Calculated properties

Calculations on the reaction Cl(g) → Cl(surface) on bare Al(110) following chlorine adsorption, 2.2 × 10¹⁴ cm⁻² Cl added (0.90 nm² cell) with RPBE//r2SCAN+rVV10 (remark: r2SCAN+rVV10 missed its lab check) yield a mean reaction energy (from zero up to this coverage) of -3.44 eV. With r2SCAN-D4//ωB97X-D3(BJ), we obtain for the gas-phase dissociative electron attachment e⁻ + HfCl3(NEt2) → HfCl2(NEt2) + Cl⁻ (remark: not checked against measurements) a thermochemical threshold energy at 0 K of 1.75 eV. With rev-vdW-DF2, we obtain for BH2Cl adsorbed on the Cu (111) facet (remark: this method missed its lab check on binding energies) a harmonic free energy of adsorption at 10 Pa (200 °C) of 0.21 eV, a harmonic free energy of adsorption at 10 Pa (300 °C) of 0.46 eV and a harmonic free energy of adsorption at 10 Pa (400 °C) of 0.70 eV. With r²SCAN, we obtain for wurtzite Al0.75Sc0.25N with O on 6.25% of the anion sites and compensating vacancies on 2.08% of the cation sites ((0001) film at +1% biaxial strain, one quasi-random Al35Sc12N45O3 cell, single domain) (remark: not checked against measurements) an elastic constant C11 of 305 GPa, an elastic constant C12 of 132 GPa, an elastic constant C13 of 116 GPa, an elastic constant C33 of 230 GPa and an elastic constant C44 of 106 GPa. With LAK ΔSCF on r2SCAN geometries, we obtain for an In atom (neighbours O at 2.12, 2.12, 2.14, 2.15, 2.17 and 2.36 Å; nearest metal Zn at 3.13 Å) in In-Ga-Zn oxide (amorphous, 1:3:2 metal atomic ratio) (defect-free, quenched sample 2) (remark: not checked against measurements; a learned potential made the glass) a core-level In 3d binding-energy shift (relative to its element's mean in the defect-free film) of -0.42 eV. With GGA-PBEsol, we obtain for the Si vacancy on Si-terminated W5Si3-type W5Si3(101) (top atoms shifted to the lowest form found in the cut's own cell) (remark: the same calculation in r2SCAN missed its lab check on pure metals' adatoms; a lower path may exist; a lower form of the defect may exist) a migration barrier (across [-1-11]) of 2.54 eV and an activation energy of diffusion, formation plus migration (across [-1-11], stoichiometric crystal at 300 °C) of 3.13 eV. With DFT-LDA, we obtain for wurtzite GaN co-doped with Sr (8.33% of cation sites) and Ti (8.33% of cation sites) (stress-free, one quasi-random Ga40Sr4Ti4N48 cell, single domain) (remark: not checked against measurements) a piezoelectric constant e33 of 0.91 C/m², a piezoelectric constant e31 of -0.38 C/m², a piezoelectric constant e15 of -0.34 C/m² and a piezoelectric constant e31,f of a clamped film of -0.70 C/m². With r2SCAN ΔSCF on r2SCAN+rVV10 geometries, we obtain for a C atom (in C2H5Ga; bonded to 2 H, C and Ga) of reacted GaEt3 (split into C2H5Ga (on Ir and O), C2H5 (on O) and C2H5 (on Ir)) on O-covered Ir(111) (0.25 ML, fcc sites, 2×2) (coverage 0.98 per nm²) (remark: not checked against measurements; other products may be lower) a core-level C 1s binding-energy shift (relative to C bonded to 2 H, C and Ga in gaseous GaEt3, after adding the adsorbate-free surface's work function) of -0.30 eV, an initial-state part of the C 1s shift (relative to C bonded to 2 H, C and Ga in gaseous GaEt3, after adding the adsorbate-free surface's work function) of 1.67 eV and a final-state (screening) part of the C 1s shift (relative to C bonded to 2 H, C and Ga in gaseous GaEt3, after adding the adsorbate-free surface's work function) of -1.97 eV. With PBEsol on HSE06 geometries, we obtain for Si_Hf in HfSiO4 (hafnium orthosilicate) (I41/amd, #141) (charge +2, spin 1, about C1 symmetry, nucleus: O with 1 Si at 1.64 Å and 2 Hf at 2.15 to 2.23 Å, 4.46 Å from the atom with the most spin) (remark: a lower, rearranged state exists; the sign means little, as η is near 1) a quadrupole coupling eQVzz/h of ¹⁷O of 1.80 MHz. Calculations on Zn on Si's site next to interstitial Cu in diamond cubic Si (Fd-3m) (charge +1, spin 1, about C3v symmetry, nucleus: Zn with 4 Si at 2.27 to 2.56 Å and 1 Cu at 2.34 Å, part of the defect, 2.55 Å from the atom with the most spin) with DD-PBE0 on HSE06 geometries (remark: the ground state is unsure; probably depends on the cell's size) yield a quadrupole coupling eQVzz/h of ⁶⁷Zn of -41.0 MHz and a net spin on the atom (in its Voronoi cell) of 0.155 electrons. With transition-state theory on r2SCAN+rVV10, we obtain for bis(ethylbenzene)molybdenum adsorbed on methylated amorphous SiO2 with 2.8 Si-CH3/nm² and 1.4 OH/nm² (model of SiOCH) (1.45 nm² cell, gas at 10 Pa) (remark: not checked against measurements; one patch of a glass that a learned potential made; the slab may have a lower form) a log10 of the equilibrium fractional coverage by the intact molecule, ignoring reactions (250 °C) of -6.8. With r2SCAN-D4//rev-vdW-DF2, we obtain for solid Er(C11H20NO2)3 (C11H20NO2 has SMILES COCCN=C(C)C=C([O-])C(C)(C)C) (molecular crystal, space group P-1, 2 formula units per primitive cell) (remark: the same calculation in rev-vdW-DF2 missed its lab check on differences between like compounds) a static sublimation energy (no vibrations) of 160.9 kJ/mol, a sublimation enthalpy at 298 K (estimated as the static energy minus 2RT) of 156.0 kJ/mol and a D4 dispersion part of the static sublimation energy of 119.9 kJ/mol. Calculations on an O atom (bonded to 3 In; 3.95 Å from the defect) at an O vacancy (charge +2; the missing O was bonded to 3 In; nearest metals In at 2.1 Å, In at 2.1 Å, In at 2.3 Å, In at 3.5 Å and In at 3.6 Å) in In2O3 (amorphous) with r²SCAN (remark: not checked against measurements; a learned potential made the glass; includes a lasting rearrangement of the glass; without the cell's charged background, about 0.2 eV higher per unit of positive charge; with the core hole its sign may differ) yield an initial-state O 1s binding-energy shift (relative to its element's mean in the defect-free film) of -0.80 eV and an initial-state O 1s binding-energy shift (relative to the same atom without the defect) of -0.49 eV. Calculations on Bi_Zn in wurtzite zinc(II) oxide (charge +1, no free-carrier scattering, 1e20 defects/cm³, averaged over directions) with PBEsol (partly with r2SCAN force constants) + T-matrix and Boltzmann transport (remark: the same calculation in r2SCAN missed its lab check on dopants that give free carriers; the defect's scattering is probably a little low) yield a lattice thermal conductivity at 200 K of 31.0 W/(m K), a lattice thermal conductivity at 400 K of 18.2 W/(m K) and a lattice thermal conductivity at 600 K of 12.5 W/(m K). With r2SCAN+rVV10, we obtain for C (carbon) (P63/mmc, #194) (graphitic structure) a lattice constant a of 2.455 Å and a lattice constant c of 6.667 Å. Calculations on a C atom (bonded to 2 F and C, and to Si of the surface) of intact adsorbed hexafluorobutadiene on clean (001) face of TiSi2 in the C54 structure (coverage 0.64 per nm²) with RPBE ΔSCF on r2SCAN+rVV10 geometries (remark: not checked against measurements; the thin slab distorts; the surface is metastable, as it has a lower form; at best metastable, as a reacted form is lower) yield a core-level C 1s binding-energy shift (relative to C bonded to 2 F and C in gaseous C4F6, after adding the adsorbate-free surface's work function) of -3.95 eV. Calculations on a surface O atom (bonded to 3 Mo, and to Mo of the adsorbate; 0.1 Å above the adsorbate-free surface's top heavy atom; one of 2 alike) beside reacted MoCl5 (split into Cl4Mo (on Mo and O) and Cl (on Mo)) on 0.5 ML O(3-fold hollow)/Mo(110)-(2×1) (coverage 0.89 per nm²) with r2SCAN ΔSCF on r2SCAN+rVV10 geometries (remark: its lab check passed, but had no case like this; other products may be lower) yield a core-level O 1s binding energy (from the Fermi level, calibrated to one measured line) of 530.57 eV. With r2SCAN+rVV10, we obtain for HF on clean TiC(100) (coverage 0.82 per nm², intact) (remark: at best metastable, as a reacted form is lower in r2SCAN+rVV10) a net Bader charge on the adsorbate of -0.12 e and a work function change on adsorption of 0.22 eV. Calculations on Mn_Hf in HfZrO4 (HZO) (Pc, #7) (net spin 4 μB at charge -1 and 5 μB at charge -2) with DD-r2SCAN (remark: such values missed their lab check) yield a vertical emission energy if radiative (electron capture at charge -1) of 1.79 eV and a vertical photoionization energy (electron release from charge -2) of 4.76 eV. With r²SCAN, we obtain for an In atom (bonded to 4 O; 3.91 Å from the defect) at interstitial H (charge -1; as H on metal; nearest metals In at 1.8 Å, In at 2.2 Å, Ga at 2.9 Å, In at 3.0 Å and Zn at 3.7 Å) in amorphous In-Ga-Zn oxide (In:Ga:Zn = 3:1:1) (remark: such values missed their lab check, which had only other elements; a learned potential made the glass; usually not the lowest form at this charge; includes a lasting rearrangement of the glass) a quadrupole coupling C_Q of ¹¹⁵In of 210 MHz and a field-gradient asymmetry η of 0.30. With rev-vdW-DF2//r2SCAN+rVV10, we obtain for the reaction N-MoCl4* + NH3 → N-MoCl3(NH2)* + HCl (co-reactant's ligand exchange; following N-H* + MoCl5 → N-MoCl4* + HCl; the grafted Mo is bonded to one N of the surface; one surface proton has also moved) on β-phase Si3N4(0001) with surface group densities of 6.0 nm⁻² (NH2) and 6.0 nm⁻² (NH) (1.50 nm² cell) (remark: not checked against measurements) an adsorption energy before reaction (negative if bound) of -0.80 eV. Calculations on an O atom (bonded to 1 In, 1 Ga and 1 Zn; 3.32 Å from the defect) at an O vacancy (charge 0; the missing O was bonded to 3 In and 1 Zn; nearest metals In at 1.5 Å, In at 2.0 Å, Zn at 2.8 Å, In at 2.8 Å and In at 3.3 Å) in low-density a-InGaZnO4 (ρ = 5.24 g/cm³) with r²SCAN (remark: such values missed their lab check; a learned potential made the glass) yield a quadrupole coupling C_Q of ¹⁷O of 5.37 MHz and a field-gradient asymmetry η of 0.31. With PBE0-D3(BJ), we obtain for the gas-phase reaction Nb((CH3)3CN)(N(CH3)2)3 → Nb((CH3)3CN)(N(CH3)2)2 + N(CH3)2 (remark: not checked against measurements) a reaction enthalpy at 298 K of 334.6 kJ/mol and a reaction entropy at 298 K and 1 bar of 197 J/(mol K). Calculations on the gas-phase reaction VO(OH)3 → VO(OH)2 + OH with CCSD(T)//PBE0-D3(BJ) (remark: not checked against measurements) yield a bond dissociation enthalpy at 298 K of 401.4 kJ/mol. Calculations on Be_Ga-As_Ga in zinc-blende gallium(III) arsenide (F-43m, #216) (charge -1, Cs symmetry, local vibrational mode: the 3rd highest of 3) with r²SCAN (remark: less sure, as it changed much in a smaller cell) yield a share of the mode's kinetic energy (on the defect's Be) of 0.93, a share of the mode's kinetic energy (on an As 2.27 Å from the defect's Be) of 0.04, a share of the mode's kinetic energy (on an As 2.28 Å from the defect's Be) of 0.02 and an angle of the motion from a ⟨110⟩ direction (for the defect's Be) of 12 degrees. With HSE, we obtain for P on Si's site next to interstitial N in 4H-SiC (P63mc) (4H polytype, charge +1, spin 1/2, on the quasi-cubic site of Si, about C1 symmetry, nucleus: C with 1 N at 1.36 Å, 1 P at 1.73 Å and 1 Si at 1.82 Å, with the most spin) an isotropic ¹³C hyperfine coupling a of 72.6 MHz, an axial ¹³C hyperfine coupling b (A∥ = a + 2b) of 65.3 MHz, a net spin on the atom (in its Voronoi cell) of 0.657 electrons, a net s spin on the atom (in its PAW sphere) of 0.022 electrons and a net p spin on the atom (in its PAW sphere) of 0.353 electrons. Calculations on an O atom (bonded to 1 Ga and 2 Zn; 2.84 Å from the defect) at interstitial H (charge -1; as H on metal; nearest metals Ga at 1.6 Å, Zn at 2.0 Å, Zn at 2.8 Å, Zn at 2.9 Å and Zn at 3.1 Å) in amorphous Ga-Zn-O with Ga:Zn = 1:5 with r²SCAN (remark: not checked against measurements; a learned potential made the glass; usually not the lowest form at this charge; includes a lasting rearrangement of the glass; without the cell's charged background, about 0.2 eV higher per unit of positive charge; with the core hole its sign may differ) yield an initial-state O 1s binding-energy shift (relative to its element's mean in the defect-free film) of -0.28 eV and an initial-state O 1s binding-energy shift (relative to the same atom without the defect) of -0.31 eV. With r2SCAN + spin-orbit coupling + Boltzmann transport with a constant relaxation time, we obtain for 1T-tantalum carbosulfide (r2SCAN structure) (remark: the same calculation in r2SCAN missed its lab check on Hall coefficients for a constant mean free path; without dispersion, so weakly bound layers or chains may lie too far apart; the mean Hall coefficient's sign depends on the scattering that is assumed; so anisotropic that a polycrystal's value can lie far from the mean; numerically unsure, as it hardly conducts in one direction) an ordinary weak-field Hall coefficient at 295 K (negative if electron-like) (field along a) of 2.61 ×10⁻¹⁰ m³/C, an ordinary weak-field Hall coefficient at 295 K (negative if electron-like) (field along c) of -1.91 ×10⁻¹⁰ m³/C and an ordinary weak-field Hall coefficient at 295 K (negative if electron-like) (averaged over directions) of 1.10 ×10⁻¹⁰ m³/C. With r²SCAN, we obtain for a Zn atom (bonded to 5 O; 3.75 Å from the defect) at an O vacancy (charge +2; the missing O was bonded to 3 In and 1 Zn; nearest metals Zn at 1.7 Å, In at 2.6 Å, In at 2.7 Å, In at 2.8 Å and Zn at 3.2 Å) in amorphous In-Zn oxide (In:Zn = 1:3) (remark: not checked against measurements; a learned potential made the glass; includes a lasting rearrangement of the glass; without the cell's charged background, about 0.2 eV higher per unit of positive charge; with the core hole its sign may differ) an initial-state Zn 1s binding-energy shift (relative to its element's mean in the defect-free film) of -0.14 eV and an initial-state Zn 1s binding-energy shift (relative to the same atom without the defect) of 0.08 eV. With r2SCAN ΔSCF on HSE06 geometries, we obtain for an Al atom (bonded to 4 O at 1.82 to 2.01 Å; 1.6 Å from the defect's centre; 1.9 Å into the amorphous Al2O3 from the interface) at an O vacancy (charge 0; 0.3 Å into the amorphous Al2O3 from the interface) in a stack of amorphous HfO2 on amorphous Al2O3 (remark: atoms' shifts narrowly missed their lab check; one small model of the interface; the frozen core made Al's shifts 12% off in test molecules) a core-level Al 2p binding-energy shift (relative to the same atom without the defect) of -0.75 eV. With RPBE, we obtain for H2S on the unpassivated, Ti-terminated (111) surface of TiN (coverage 1.08 per nm², reacted: split into S (on Ti) and 2 × H (on Ti), 2 S-H bonds opened) (remark: the same calculation in r2SCAN+rVV10 missed its lab check; the slab's magnetism is unchecked; other products may be lower) a reactive adsorption energy from the gas (negative if exothermic) of -5.43 eV. With RPBE//rev-vdW-DF2, we obtain for Al(CH3CH(CH2)CH3)F2 adsorbed on Al/Rh-terminated RhAl(110) (remark: the same calculation in rev-vdW-DF2 missed its lab check on binding energies) a harmonic free energy of adsorption at 10 Pa (200 °C) of 0.42 eV, a harmonic free energy of adsorption at 10 Pa (300 °C) of 0.71 eV and a harmonic free energy of adsorption at 10 Pa (400 °C) of 1.00 eV.